DFT results

formula; space group; case; theory; remark; result
WRh2Co; -; (100) thin film, ~8 Å slab cut parallel to {0001} of the hexagonal parent structure, with Mo occupying the outermost Co sites; HSE06; -; calculated electronic band gap 0.00 eV
TiPtSe4; -; In at the Ti position (InTi) in a sheet, 1-in-6 replacement; r2SCAN+SOC; doubtful: it includes the strain energy of another functional's geometry; ΔE_sub 2.98 eV
Pb4Sn2STe5; P3m1; Bi substituting for Te (site 3 of 5), 1 in 20; PBEsol; -; "calculated ε(lowest unoccupied) − ε(highest occupied) 0.000 eV; calculated maximum bandgap in the neighbourhood of the Fermi energy 0.315 eV"
Fe5Co3; Im-3m; -; PET-OMat-S (machine-learned potential); -; mean atomic volume 11.5 Å3/atom
In4Ga3N7; I-4m2; -; MACE-MPA-0 (machine-learned potential); -; "C44 80.89 GPa; Hill-averaged Poisson ratio 0.296; Vickers hardness (empirical model) 8.878 GPa"
LaYAu4; P4/mmm; (101) facet, film thickness 10.4 Å; LDA; doubtful: it includes the strain energy of another functional's geometry; surface formation energy 1.32 J m⁻²
CuO; I4/m; Fe at the Cu position (FeCu), 1-in-16 replacement; HSE06; doubtful: the cells may be in different spin or electronic states, so their differences needn't come from the stated change; DOS near EF (about ±0.4 eV) 0.140 states/eV per atom
BeAg2I4; I-42m; -; PBEsol; -; "calculated maximum bandgap in the neighbourhood of the Fermi energy 2.374 eV; calculated ε(lowest unoccupied) − ε(highest occupied) 2.374 eV"
Y7Au2Te2; Imm2; -; r²SCAN; -; "a-axis lattice constant 4.060 Å; unit-cell parameter b 15.63 Å; cell parameter along the c axis 9.783 Å"
Th2NSbO; I-4m2; -; MACE-MPA-0 (machine-learned potential); -; "C44 41.72 GPa; Hill-averaged Poisson ratio 0.269; polycrystalline longitudinal sound velocity 4.156 km s⁻¹; vt (polycrystal) 2.336 km s⁻¹; Debye temperature from elastic constants 280.8 K"
TiSi3O8; C2; neutral O vacancy defect (VO) (site 1 of 4), 24-atom cell, μi = μi(pure element); PBEsol; -; ΔEf 5.25 eV
Ir2PbGe; Pmc21; -; r2SCAN-L; doubtful: it includes the strain energy of another functional's geometry; enthalpy of formation 0.06 eV per atom